Simulation summary

[r²SCAN] SrPt₃P (No. 12), palladium dopant on a platinum site (Pd_Pt) (12-fold site), 1 in every 18 substituted: energy of substitution = 0.0 eV
[SevenNet-0 (machine-learned potential)] Sr₂In₃ (No. 12), cadmium dopant on an indium site (Cd_In) (9-fold site), 1 in every 18 substituted: energy of substitution = 0.1 eV
[r²SCAN+SOC] LiRaAgAs₂ (No. 119), lead dopant on an arsenic site (Pb_As), 1 in every 10 substituted (remark: doubtful: it includes the strain energy of another functional's geometry): energy of substitution = 1.0 eV
[r²SCAN+D3(BJ)+SOC] Cd₂ZnSeTe₂ (No. 8), arsenic dopant on a selenium site (As_Se), 1 in every 6 substituted (remark: doubtful: it includes the strain energy of another functional's geometry): energy of substitution = 1.8 eV
[SCAN+rVV10] La3Al2 (P4/mbm), Zr substituting for La (6-fold site), 1 in 18 (remark: doubtful: it includes the strain energy of another functional's geometry): energy of substitution = 0.6 eV
[r²SCAN+D3(BJ)] Y5ZrN6 (C2/m), O substituting for N (site 1 of 2), 1 in 18: energy of substitution = -2.5 eV
[HSE06] PtNi₂Al₃ (No. 123), lead dopant on an aluminum site (Pb_Al) (14-fold site), 1 in every 12 substituted (remark: doubtful: it includes the strain energy of another functional's geometry): energy of substitution = 2.5 eV
[LDA] Zn₂Mo₃O₈ (No. 186), chromium dopant on a zinc site (Cr_Zn) (4-fold site), 1 in every 4 substituted (remark: doubtful: it includes the strain energy of another functional's geometry): energy of substitution = 0.8 eV
[r²SCAN] La₂ZnPtO₆ (No. 12), lithium dopant on a zinc site (Li_Zn), 1 in every 4 substituted: energy of substitution = -0.1 eV
[PBEsol] CuAl2-type Ta₂Ni, gold dopant on a nickel site (Au_Ni), 1 in every 8 substituted: energy of substitution = 1.0 eV
[r²SCAN] B20 cobalt monosilicide (No. 198), antimony dopant on a cobalt site (Sb_Co), 1 in every 16 substituted: energy of substitution = 6.9 eV
[r²SCAN] Pd₂Ni (No. 12), silver dopant on a palladium site (Ag_Pd) (12-fold site), 1 in every 24 substituted: energy of substitution = 0.3 eV
[MS-PBEl] Pd₂Te₃ (No. 167), bromine dopant on a tellurium site (Br_Te), 1 in every 18 substituted (remark: doubtful: it includes the strain energy of another functional's geometry): energy of substitution = 0.5 eV
[rev-vdW-DF2] Ti₂ZnN MAX phase, antimony dopant on a zinc site (Sb_Zn), 1 in every 8 substituted (remark: doubtful: it includes the strain energy of another functional's geometry): energy of substitution = -1.2 eV
[r²SCAN] AgCu2PS4 (Pmn21), Pb substituting for Ag, 1 in 4: energy of substitution = 1.1 eV
[r²SCAN] Sr₂Pd₄InAs₃ (No. 21), calcium dopant on a strontium site (Ca_Sr), 1 in every 6 substituted: energy of substitution = 0.2 eV